Zn6S2Se3Te [P3m1, No. 156], Sb on the Se site (site 1 of 3), 1 in 9
functional: PBEsol+D3(BJ)
remark: doubtful: it includes the strain energy of another functional's geometry
substitution energy E_sub: 2.4 eV

Ga4Pd4ZrSr [Cmm2, No. 35], Pt on the Pd site (site 2 of 3), 1 in 12
functional: PET-OMat-S (machine-learned potential)
substitution energy E_sub: -0.4 eV

Ni2GeO4 [Fd-3m], Sb substituting for Ge, 1 in 4
functional: GGA-PBEsol
remark: doubtful
substitution energy E_sub: 1.8 eV

SnGe [Imm2], As substituting for Ge (site 3 of 5), 1 in 15
functional: r2SCAN+rVV10
remark: doubtful: it includes the strain energy of another functional's geometry
substitution energy E_sub: 0.2 eV

MoTiN2 [P-6, No. 174], W on the Mo site (site 1 of 3), 1 in 9
functional: r²SCAN
substitution energy E_sub: 0.2 eV

Al3AuLa [I4mm, No. 107], In on the Al site (4-fold site), 1 in 15
functional: revPBE
remark: doubtful: it includes the strain energy of another functional's geometry
substitution energy E_sub: 0.5 eV

berndtite (tin disulfide) [P-3m1, No. 164], Bi on the Sn site, under -2.4% of biaxial strain in the (0001) plane, 1 in 9
functional: PBE+D3(BJ)
substitution energy E_sub: 1.5 eV

WThB4 [Cmmm, No. 65], Ta on the W site, 1 in 4
functional: PET-OMat-S (machine-learned potential)
substitution energy E_sub: -0.4 eV

L10 CuNi [P4/mmm, No. 123], Mn on the Cu site, 1 in 16
functional: GGA-PBE
substitution energy E_sub: -0.5 eV

rock-salt ScP [Fm-3m], Y substituting for Sc, 1 in 16
functional: GGA-PBEsol
substitution energy E_sub: 0.0 eV

Ba2HfTaO6 [P4/mmm], P substituting for O (next to 1 Hf and 1 Ta), 1 in 18
functional: LDA
remark: doubtful: it includes the strain energy of another functional's geometry
substitution energy E_sub: 6.8 eV

W2AlSi3 [P4mm], Sn substituting for Si (next to 4 Al, 1 Si and 5 W), 1 in 12
functional: LAK
remark: doubtful: it includes the strain energy of another functional's geometry
substitution energy E_sub: 2.0 eV

SnCu4P10 [R3m, No. 160], O on the P site (site 1 of 4), 1 in 20
functional: LDA
remark: doubtful: it includes the strain energy of another functional's geometry
substitution energy E_sub: -0.7 eV

HgCu2SiSe4 [I-4, No. 82], B on the Si site, 1 in 4
functional: PET-MAD-S 1.6 (machine-learned potential)
substitution energy E_sub: 1.0 eV

Pb2TeS [R-3m, No. 166], Se on the S site, under -1.5% of biaxial strain in the (0001) plane ({111} on the underlying cubic axes), 1 in 7
functional: GGA-PBEsol
remark: doubtful: it includes the strain energy of another functional's geometry
substitution energy E_sub: 0.0 eV

GaIn2SbAs2 [P3m1, No. 156], Si on the Ga site (next to 3 As and 1 Sb), 1 in 6
functional: MACE-MPA-0 (machine-learned potential)
substitution energy E_sub: 1.1 eV

Zr2HfCN2 [P-3m1, No. 164], B on the C site, 1 in 4
functional: AM05
remark: doubtful: it includes the strain energy of another functional's geometry
substitution energy E_sub: 0.9 eV

Nb3TaN4 [P-6m2, No. 187], Mo on the Ta site, 1 in 4
functional: PET-OMat-S (machine-learned potential)
substitution energy E_sub: 1.3 eV

Al3NPAs [Imm2, No. 44], Sn on the Al site (site 1 of 3), 1 in 15
functional: TPSS
remark: doubtful: it includes the strain energy of another functional's geometry
substitution energy E_sub: 1.9 eV

Pb4SSe2Te [Pmmm, No. 47], As on the S site, 1 in 4
functional: MACE-MPA-0 (machine-learned potential)
substitution energy E_sub: 1.4 eV

Ag2GaAlO4 [P-3m1], Si substituting for Al, 1 in 4
functional: GGA-PBE
substitution energy E_sub: 1.9 eV

In2La6CO [P4/mmm, No. 123], Cl on the O site, 1 in 4
functional: r²SCAN
remark: doubtful: it includes the strain energy of another functional's geometry
substitution energy E_sub: 3.1 eV

Al4Ga4P5As3 [Cm, No. 8], Sn on the P site (site 2 of 5), 1 in 10
functional: GGA-PBEsol
substitution energy E_sub: 2.3 eV

PbAs2O6 [P-31m], Sn substituting for As, 1 in 6
functional: r²SCAN
remark: doubtful
substitution energy E_sub: 0.4 eV

AlGaIn2O6 [P-6m2, No. 187], Cd on the In site, 1 in 6
functional: PET-OMat-S (machine-learned potential)
substitution energy E_sub: 2.5 eV

WTaSe4 [P-6m2, No. 187], I on the Se site (next to 3 Ta), 1 in 16
functional: SevenNet-0 (machine-learned potential)
remark: doubtful: it includes the strain energy of another functional's geometry
substitution energy E_sub: 0.6 eV

SnSi2 [I-4m2], Al substituting for Sn, 1 in 10
functional: GGA-PBE
remark: doubtful: it includes the strain energy of another functional's geometry
substitution energy E_sub: 0.2 eV

CdZnSSe [P3m1], Te substituting for S, 1 in 9
functional: r²SCAN
substitution energy E_sub: 0.5 eV

VTaS4 [P-6m2, No. 187], Sb on the Ta site, 1 in 4
functional: PBE+D3(BJ)
substitution energy E_sub: 4.7 eV

Li5NCl2 [R-3m, No. 166], Si on the N site, 1 in 4
functional: MACE-MPA-0 (machine-learned potential)
substitution energy E_sub: 3.1 eV

AlGa5PAs5 [Pm, No. 6], Ge on the Ga site (site 1 of 5), 1 in 10
functional: PET-OMat-S (machine-learned potential)
substitution energy E_sub: 1.0 eV

Nb2AsP [P1, No. 1], Ti on the Nb site (site 2 of 4), 1 in 12
functional: AM05
remark: doubtful: it includes the strain energy of another functional's geometry
substitution energy E_sub: 0.0 eV